Crystal  Case  Method  Remark  Overall reaction energy, normalized per atom removed [eV]
sixfold-coordinated site on GaF₃(01-12)  reaction Ga* + 3 F* + 2 HCOOH(g) → Ga vacancy + GaF(HCOO)2(g) + 2 HF(g) at a top Ga atom (originally bonded to 6 F), 2.01 nm² cell  r2SCAN+rVV10  this method missed its lab check on which materials etch  4.05
fluorinated (-111) surface of monoclinic ZrO₂ with 18.0 F atoms per nm²  reaction Zr* + 4 F* + 2 C2H6(g) → Zr vacancy + ZrF2(C2H5)2(g) + 2 HF(g) at a top Zr atom (originally bonded to 6 F; already out on the surface, 6.4 Å from its lattice site), in a rebuilt form of the surface, 1.33 nm² cell  RPBE//r2SCAN+rVV10  r2SCAN+rVV10 missed its lab check on which materials etch; the surface has many rebuilt forms, and lower ones may exist; the surface is metastable, as it has a lower form  5.99
α-AlF₃(01-12) with a single AlF₃ ad-unit  reaction Al* + 3 F* + 2 NH3(g) → AlF(NH2)2(g) + 2 HF(g) at the added Al atom (originally bonded to 5 F), 1.92 nm² cell  r2SCAN+rVV10  this method missed its lab check on which materials etch  5.40
F-covered bixbyite In₂O₃(111) with 3.4 F atoms per nm²  reaction In* + 3 F* + N2H4(g) → In vacancy + InF3(N2H4)(g) at a top In atom (originally bonded to 3 O and 3 F), 1.78 nm² cell  ωB97M-V//r2SCAN+rVV10  not checked against measurements  5.11